At the DFT-r2SCAN level, an O atom (bonded to 3 Ga; 3.82 Å from the defect) at interstitial H (charge -1; as H on metal; nearest metals Zn at 1.6 Å, Ga at 1.7 Å, Ga at 3.0 Å, Ga at 3.1 Å and Ga at 3.6 Å) in non-crystalline Ga-Zn oxide of metal composition Ga:Zn = 5:1 (remark: such values missed their lab check; a learned potential made the glass; usually not the lowest form at this charge) shows a ¹⁷O quadrupole coupling constant (C_Q) of 5.68 MHz and a quadrupolar asymmetry parameter η_Q of 0.28.